DFT results

Formula & Symmetry & Theory & net magnetization [T] & Spin polarisation at the Fermi level [%] \\
\hline
Sc$_{10}$Al$_{3}$Sb$_{3}$ & P$\bar{6}$2m & r2SCAN & 0.028 & -11 \\